Computed values

[r2SCAN] beta-Ga2O3 (C2/m), N_O-H_i pair, O site in a shell of 3 Ga, mean radius 1.91 Å, charge states +3 and +2 with net moments of 1 μB and 0 μB respectively, the +2 state being metastable (remark: the pair isn't bound at some charges; such barriers missed their lab check, and real ones can be far lower): classical electron capture barrier at charge +3 from the configuration coordinate diagram = 0.10 eV
[HSE06] monoclinic ZrO2 (P21/c), As_Zr, M_tot = 1 μ_B at q = 0, M_tot = 0 μ_B at q = -1 (remark: one charge is never the lowest (negative U); such barriers missed their lab check, and real ones can be far lower): classical electron capture barrier at charge 0 from the configuration coordinate diagram = 0.85 eV, Marcus barrier for electron capture in charge state 0 = 1.17 eV
[HSE06] wurtzite ZnO (P63mc), P on O's site, net spin 0 μB at charge +3 and 1 μB at charge +2, in a metastable form at charge +3 (remark: the same atoms are lower as another defect; a lower electronic state was found; it has rearranged away from the named sites; one charge is never the lowest (negative U); one vibration describes it poorly; from an extrapolated curve; such barriers missed their lab check, and real ones can be far lower): classical electron capture barrier at charge +3 from the configuration coordinate diagram = 0.96 eV, Marcus barrier for electron capture in charge state +3 = 0.30 eV, Marcus barrier height for hole trapping at the defect with charge +2 = 0.00 eV
[HSE06] ordered Hf0.5Zr0.5O2 (Pc), C_O-H_i pair, O site, CN = 1 Hf + 2 Zr, ⟨d⟩ = 2.11 Å, M = 0 μB (q = +1) and 1 μB (q = 0) (remark: a lower electronic state was found; one charge is never the lowest (negative U); the carrier changes its orbital on the way; one vibration describes it poorly; from an extrapolated curve; such barriers missed their lab check, and real ones can be far lower): classical electron capture barrier at charge +1 from the configuration coordinate diagram = 0.13 eV, Marcus barrier for electron capture in charge state +1 = 0.03 eV
[r2SCAN] rutile (TiO2), Os_Ti, M_tot = 0 μ_B at q = +4, M_tot = 1 μ_B at q = +3 (remark: an unsure charge correction; depends on the cell's size; the host also self-traps holes; such barriers missed their lab check, and real ones can be far lower): Eb,p (classical, CC diagram, q = +3 before capture) = 0.04 eV, Marcus barrier height for hole trapping at the defect with charge +3 = 0.04 eV
[HSE06] baddeleyite-type HfO2, v_Hf-v_O pair, O site in a shell of 3 Hf, mean radius 2.08 Å, charge states -1 and -2 with net moments of 1 μB and 0 μB respectively (remark: one charge is never the lowest (negative U); the carrier changes its orbital on the way; such barriers missed their lab check, and real ones can be far lower): classical electron capture barrier at charge -1 from the configuration coordinate diagram = 1.17 eV, Marcus barrier for electron capture in charge state -1 = 1.32 eV
[r2SCAN] cubic GaAs, Se_As-H_i pair, spin magnetic moments of 0 and 1 μB in charge states +2 and +1, respectively, metastable in charge state +1 (remark: one charge is never the lowest (negative U); the pair isn't bound at some charges; from an extrapolated curve; such barriers missed their lab check, and real ones can be far lower): classical electron capture barrier at charge +2 from the configuration coordinate diagram = 0.00 eV, Marcus barrier for electron capture in charge state +2 = 0.00 eV, Marcus barrier height for hole trapping at the defect with charge +1 = 0.14 eV
[DD-r2SCAN] beta-Si3N4 (P63/m), Ge on Si's site next to P on Si's site, net spin 1 μB at charge 0 and 0 μB at charge -1, in a metastable form at charge -1 (remark: one charge is never the lowest (negative U); such barriers missed their lab check, and real ones can be far lower): classical electron capture barrier at charge 0 from the configuration coordinate diagram = 0.12 eV, Marcus barrier for electron capture in charge state 0 = 0.02 eV, Marcus barrier height for hole trapping at the defect with charge -1 = 1.90 eV
[HISS] rutile SnO2 (P42/mnm), Zn on Sn's site, net spin 2 μB at charge 0 and 1 μB at charge -1 (remark: the same atoms are lower as another defect; from an extrapolated curve; such barriers missed their lab check, and real ones can be far lower): Eb,p (classical, CC diagram, q = -1 before capture) = 0.02 eV
[HISS] rhombohedral LaAlO3 (R-3c), Mn_Al, M_tot = 4 μ_B at q = 0, M_tot = 5 μ_B at q = -1 (remark: from an extrapolated curve; such barriers missed their lab check, and real ones can be far lower): Eb,p (classical, CC diagram, q = -1 before capture) = 1.11 eV
[r2SCAN] h-BN (P63/mmc), Be on B's site, net spin 1 μB at charge 0 and 0 μB at charge -1 (remark: from an extrapolated curve; such barriers missed their lab check, and real ones can be far lower): Eb,p (classical, CC diagram, q = -1 before capture) = 0.15 eV
[DD-r2SCAN] bixbyite In2O3 (Ia-3), N_O-H_i pair, spin magnetic moments of 1 and 0 μB in charge states +1 and 0, respectively, metastable in charge state 0 (remark: one charge is never the lowest (negative U); the host also self-traps holes; such barriers missed their lab check, and real ones can be far lower): Eb,p (classical, CC diagram, q = 0 before capture) = 0.50 eV, Marcus barrier height for hole trapping at the defect with charge 0 = 0.22 eV